{"compound": "hydroxylated monoclinic HfO2(-111) surface (2.3 terminal OH/nm², 2.3 bridging OH/nm²)", "system": "C atom (bonded to 3 C and Ru; one of 3 alike) of intact adsorbed (2,4-dimethylpentadienyl)(ethylcyclopentadienyl)ruthenium, surface concentration Γ = 0.76 nm⁻²", "method": "r2SCAN ΔSCF on r2SCAN+rVV10 geometries", "remark": "not checked against measurements", "core-level C 1s binding-energy shift (relative to C bonded to 3 C and Ru in gaseous Ru(EtCp)(dmpd), 1.43, 1.43, 1.50 and 2.15 Å from its heavy neighbours) [eV]": -0.01, "initial-state part of the C 1s shift (relative to C bonded to 3 C and Ru in gaseous Ru(EtCp)(dmpd), 1.43, 1.43, 1.50 and 2.15 Å from its heavy neighbours) [eV]": 0.80, "final-state (screening) part of the C 1s shift (relative to C bonded to 3 C and Ru in gaseous Ru(EtCp)(dmpd), 1.43, 1.43, 1.50 and 2.15 Å from its heavy neighbours) [eV]": -0.81}
{"compound": "third transition state in the aqueous cleavage of the Si-N bond of SiF3-N(SiH3)2 (a cluster model of silicon nitride) by water (helped by H2PO4⁻)", "system": "3 further explicit waters, etchant at 1 mol/L, associative path; at this point: Si-O breaks and H transfer", "method": "B3LYP-D4/C-PCM", "Si–N(leaving group) distance [Å]": 1.793, "imag. freq. (abs. value) [1/cm]": 74}
{"compound": "the gas-phase dissociation Ru(allyl)Br⁻ → RuBr⁻ + allyl", "method": "ωB97M-V//ωB97X-D3(BJ)", "remark": "not checked against measurements", "ΔE_diss(0 K) [eV]": 3.41}
{"compound": "rearranged form of bare β-Ga2O3(010), after replacing 5.1 O per nm² by S", "system": "surface unit cell of 1.37 nm²", "method": "r2SCAN+rVV10", "N_broken (back bonds, per cell)": 0.0}
{"compound": "Si at the Σ5 (210)[001] symmetric tilt grain boundary in fcc Rh", "system": "substituting for Rh, 3.1 solute atoms per nm²", "method": "PBEsol + Landauer transport", "remark": "the same calculation in r2SCAN missed its lab check on pure metals' clean boundaries; the solute changed the boundary's structure; may not be converged", "excess specific resistance relative to the clean boundary [fΩ m²]": 0.228, "specific resistance [fΩ m²]": 0.546, "average reflection probability R [%]": 56.1, "ballistic Landauer conductance per unit area [×10¹⁵ S/m²]": 1.028}
{"compound": "O vacancy in the vicinity of the a-InGaZn4O7/a-Al2O3 interface", "system": "2.2 Å from interface 1 in a-InGaZn4O7, coordinated by 4 Zn", "method": "HSE06", "remark": "one site in one model", "total spin magnetic moment (q = +1) [Bohr magnetons]": 1, "shortest Zn···Zn separation across the vacancy, charge state +1 [Å]": 2.87, "Hirshfeld spin moment of the Zn atom carrying the most spin, charge state +1 [Bohr magnetons]": 0.21}
{"compound": "amorphous mixed oxide of indium, gallium and zinc in the atomic proportions 1:3:2", "system": "O atom (neighbours Ga at 1.85 Å (which has 4 O), Zn at 2.10 Å (4 O), In at 2.11 Å (5 O)), pristine, quenched model 2, 1 eV broadening, energies calibrated against the measured ZnO peak", "method": "r2SCAN with a full core hole", "remark": "such values missed their lab check; a learned potential made the glass", "O K-edge absorption threshold (taken at a cross-section of 0.25 Mb) [eV]": 531.99, "intensity-weighted mean energy of the O K-edge absorption (528–548 eV) [eV]": 538.16, "E_peak (O K-edge XAS, peak 1 of 2) [eV]": 533.7, "energy position of oxygen K-edge XANES peak 2 of 2 [eV]": 542.7}
{"compound": "Si4O5N2 on Si(001)", "system": "Si dangling bond (backed by three Si, a model of the Pb1 centre) with P in place of the Si near the interface, 1.1 Å into the Si from interface 2", "method": "HSE06", "remark": "one site in one model", "total spin magnetic moment (q = 0) [Bohr magnetons]": 0.00, "P–Si bond length, the shortest bond of the P atom, in charge state 0 [Å]": 2.241, "net atomic charge on the P atom from IAO population analysis, charge state 0 [e]": -0.28}
{"compound": "reaction Rh(CH3CH(CH2)CH3)(PF3)2* → Rh(CH3C(CH2)CH3)(PF3)2* + H* on Al/Rh-terminated RhAl(110)", "method": "rev-vdW-DF2", "remark": "this method missed its lab check; further bonds break past the saddle", "barrier height from the adsorbed reactant to the transition state [eV]": 0.54}
{"compound": "IrCl(CO)3* + Si* → Ir(CO)3* + SiCl* on Ir(111)", "method": "optB88-vdW//rev-vdW-DF2", "remark": "the same calculation in rev-vdW-DF2 missed its lab check", "reaction barrier referenced to the separately adsorbed reactants [eV]": 0.36}
{"compound": "amorphous SiO2 with 4.1 OH per nm²", "system": "reaction O-[C3H9Si]* + Hf(NO3)4 → O-Hf(NO3)3* + [C3H9Si]NO3 at a full inhibitor layer of (dimethylamino)trimethylsilane (bound by SiMe3(NMe2) + H* → SiC3H9* + C2H7N; 2.8 per nm²), less one molecule per cell,, 1.45 nm² cell, gas at 10 Pa", "method": "transition-state theory on r2SCAN+rVV10", "remark": "not checked against measurements; one patch of a glass that a learned potential made; the slab has a lower form; with estimated vibrations", "log10 of the site-normalised net rate (s⁻¹) at 150 °C, parallel reactions not considered": -15.6, "log10 of the site-normalised net rate (s⁻¹) at 250 °C, parallel reactions not considered": -13.2, "log10 of the site-normalised net rate (s⁻¹) at 350 °C, parallel reactions not considered": -11.6}
{"compound": "an isolated pair of neutral Sc and As atoms", "system": "lowest electronic state found, classical scattering by the repulsive part of the potential, by centre-of-mass energy", "method": "scalar-relativistic PBE0", "remark": "not checked against measurements", "momentum-transport cross section for collisions at 100 eV [Å²]": 3.86, "momentum-transport cross section for collisions at 300 eV [Å²]": 2.30, "momentum-transport cross section for collisions at 1000 eV [Å²]": 1.14, "momentum-transport cross section for collisions at 3000 eV [Å²]": 0.567}
{"compound": "HfReSi", "space_group": "P-62m", "system": "r2SCAN structure", "method": "r²SCAN", "resistivity–mean free path product for transport along a, constant-λ approximation [×10⁻¹⁶ Ω m²]": 60.8, "product of bulk resistivity and electron mean free path for current along c, with constant mean free path [×10⁻¹⁶ Ω m²]": 20.1, "ratio λ/⟨σ⟩ of mean free path to direction-averaged conductivity (constant λ) [×10⁻¹⁶ Ω m²]": 36.3}
{"compound": "theta-TaN", "space_group": "P-6m2", "system": "vacancy of Ta", "method": "r²SCAN", "remark": "not checked against measurements", "lowest eigenvalue of the elastic dipole tensor (positive for lattice expansion) [eV]": -21.8, "second-largest principal component of the elastic dipole tensor (positive if the defect expands the lattice) [eV]": -2.4, "highest principal component of the elastic dipole tensor, P_max (positive for expansion of the host) [eV]": -2.4}
{"compound": "attack of F⁻(aq) that cleaves the Ga–O linkage in Ga(OH)2(H2O)–OSi(OH)3 (a molecular model of gallium silicate)", "system": "extra explicit waters: 3, etchant: 1 M, path: new group binds to the metal first", "method": "ωB97M-V/SMD//B3LYP-D4", "remark": "this method missed its lab check; includes the metal's uptake of water; the metal may hold too few waters; forms with a further bridge, which can be much lower, were left out", "free energy of the product complex with respect to the isolated reactants at 25 °C [kJ/mol]": -15.4}
{"compound": "zircon-type ZrSiO4", "system": "Va_Zr center, charge -3, spin 1/2, about Cs symmetry, nucleus: Zr with 8 O at 2.13 to 2.28 Å, 4.59 Å from the atom with the most spin", "method": "DD-PBE0 on HSE06 geometries", "remark": "this charge is never the stable one; the state is in doubt", "e²qQ/h (⁹¹Zr) [MHz]": -21.3, "Voronoi spin population of the atom [electrons]": -0.001}
{"compound": "aqueous-phase scission of the silicon–oxygen bond in Si(OSiH3)2F-OSiH3 (a molecular model for SiO2) by HF", "system": "3 additional explicit water molecules, 1 M etchant, associative pathway, not the lowest path found", "method": "r2SCAN-D4/SMD//B3LYP-D4", "remark": "this method missed its lab check", "Δ‡G at 25 °C (greatest increase from the reactants or any preceding local minimum) [kJ/mol]": 47.9}
{"compound": "Pt2Al", "space_group": "Pnma", "system": "r2SCAN-relaxed structure, b < a < c", "method": "PBEsol", "Sharvin conductance per unit area through the (001) plane [×10¹⁵ S/m²]": 0.536, "Sharvin conductance per unit area through the (100) plane [×10¹⁵ S/m²]": 0.365, "Sharvin conductance per unit area through the (010) plane [×10¹⁵ S/m²]": 0.478, "Sharvin conductance per unit area through the (110) plane [×10¹⁵ S/m²]": 0.445, "Sharvin conductance per unit area through the (101) plane [×10¹⁵ S/m²]": 0.428, "Sharvin conductance per unit area through the (011) plane [×10¹⁵ S/m²]": 0.509}
{"compound": "amorphous InGaZnO4 (cooled at 270 K/ps)", "system": "O atom (bonded to 2 In and 2 Zn; 3.63 Å from the defect) at an O vacancy (charge +2; the missing O was bonded to 1 In and 3 Zn; nearest metals Zn at 1.9 Å, Zn at 2.1 Å, In at 2.6 Å, Zn at 2.9 Å and Ga at 3.3 Å)", "method": "r²SCAN", "remark": "not checked against measurements; a learned potential made the glass; includes a lasting rearrangement of the glass; without the cell's charged background, about 0.2 eV higher per unit of positive charge; with the core hole its sign may differ", "O 1s binding energy shift without final-state effects, relative to the O average in the defect-free film [eV]": -0.80, "initial-state chemical shift of the O 1s XPS binding energy from the same atom's defect-free value [eV]": -0.27}
{"compound": "2H-tungsten diselenide", "space_group": "P63/mmc", "system": "Ca_W center", "method": "r2SCAN+rVV10", "remark": "this charge state isn't settled", "calcium Bader net charge at a total defect charge of -3 [e]": 1.26}
{"compound": "Si:Hf0.5Zr0.5O2, tetragonal P42/nmc, 6.25% cation-site substitution with 3.12% O-site vacancies that are not charge-compensated", "system": "cell and ions relaxed to zero stress, single Hf15Zr15Si2O62 SQS cell", "method": "PBEsol", "remark": "not checked against measurements; the tetragonal cell is distorted, and is tetragonal only on average", "mean optical dielectric constant": 5.65}
{"compound": "Si(001)-(2×1)-H surface", "system": "reaction GaCl3(g) + H* → GaCl2* + HCl(g) (exchange with a surface group; the two bonds swap partners) at a surface Ge atom next to Ge, surface cell area 2.36 nm²", "method": "transition-state theory on ωB97M-V//r2SCAN+rVV10", "remark": "not checked against measurements", "log10 of the rate constant in s⁻¹ from the adsorbed state at 800 °C": 7.1, "log10 of the rate constant in s⁻¹ from the adsorbed state at 1000 °C": 8.1}
{"compound": "Mo(HCl)NCl2 on Mo/N-terminated β-Mo2N(001)", "method": "rev-vdW-DF2", "remark": "a bond is so stretched that an adsorbate may be little more than its pieces", "shortest bond between an Mo atom of the adsorbate and an Mo atom of the surface [Å]": 2.71, "shortest Cl-Mo distance (adsorbate Cl, surface Mo) [Å]": 2.50, "shortest N-Mo distance (adsorbate N, surface Mo) [Å]": 2.05, "Cl–H bond length in the adsorbate [Å]": 1.34, "maximum Mo-Cl bond length within the adsorbate [Å]": 2.45, "Mo–N bond length in the adsorbate [Å]": 1.72}
{"compound": "initially clean InP(110) with 6.1 adsorbed HCl molecules per nm²", "system": "reaction HCl(g) → HCl(surface, split or whole), surface unit cell of 1.47 nm²", "method": "RPBE//r2SCAN+rVV10", "remark": "r2SCAN+rVV10 missed its lab check on metals; a rebuilt layer, which a real surface needn't reach", "mean differential reaction energy over the range from zero to this coverage [eV]": -0.81, "avg. reaction energy, initial coverage 4.1 nm⁻², final coverage as stated [eV]": -0.21}
{"compound": "CuAu-ordered Ga0.5Al0.5As", "system": "Na_i center, alloy with ordered site occupancies, growth conditions best suited to forming the defect, μ_Na − μ_Na(elemental) = -0.63 eV", "method": "r2SCAN with HSE06 band edges", "remark": "a lower state may be missing; not checked against measurements", "defect formation energy at the valence band maximum (q = +1) [eV]": 0.44, "defect formation energy at mid-gap [eV]": 1.36}
{"compound": "the reaction SiF4* → SiF3* + F* on Si-terminated NbSi2(10-12)", "method": "r2SCAN+rVV10//rev-vdW-DF2", "remark": "the same calculation in rev-vdW-DF2 missed its lab check", "barrier height from the adsorbed reactant to the transition state [eV]": 0.67, "ETS relative to the gas-phase reactant [eV]": 0.40}
{"compound": "MgCu2 Laves phase", "system": "r2SCAN-optimized geometry", "method": "PBEsol", "Sharvin conductance per unit area through the (001) plane [×10¹⁵ S/m²]": 0.903, "Sharvin conductance per unit area through the (110) plane [×10¹⁵ S/m²]": 0.941, "Sharvin conductance per unit area through the (111) plane [×10¹⁵ S/m²]": 0.887}
{"compound": "gas-phase dissociative ionization e⁻ + InCl3(NMe3) → InCl2(NMe3) + Cl⁺ + 2 e⁻", "method": "r2SCAN-D4//ωB97X-D3(BJ)", "remark": "not checked against measurements", "thermochemical threshold Eth(0 K) [eV]": 17.03}
{"compound": "a regular In-O bond near the interface of amorphous Al2O3 on bixbyite In2O3(001)", "system": "0.6 Å into the bixbyite In2O3 from interface 2, total charge 0, reaction: In-O + H2O → In-OH + H-O", "method": "r²SCAN", "remark": "one path at one site in one model; the reactants have a lower arrangement; not checked against measurements", "initial-state energy on the reaction path, measured from the bare neutral site and isolated H2O [eV]": 0.46}
{"compound": "indium(III) arsenide (InAs)", "space_group": "F-43m", "system": "1/2[1-10](111) slip, shuffle plane, 2% in-plane biaxial tension", "method": "r²SCAN", "magnitude of the slip vector [Å]": 4.406}
{"compound": "first transition state for hydrolysis of the Si-N bond of the SiCN cluster model Si(NH2)3-N(CH3)SiH3 in aqueous solution", "system": "3 further explicit waters, in pure water, associative path; at this point: Si-O forms", "method": "ωB97M-V/SMD//B3LYP-D4", "Si-N Wiberg bond order (bond to the leaving group)": 0.75, "charge of the central Si in Knizia's intrinsic atomic orbital scheme [e]": 1.73, "IAO atomic charge on the departing N atom [e]": -1.02, "Wiberg bond index of the forming Si–O bond": 0.14}
{"compound": "BF3 adsorbed on TiN(111), with a full layer of O in the places of the next N", "system": "coverage 1.08 per nm², intact", "method": "r2SCAN+rVV10", "remark": "an idealized termination", "shortest adsorbate-surface B(ads)···O(surf) contact (non-bonded) [Å]": 2.38, "largest change in B-F bond length on adsorption [Å]": 0.006}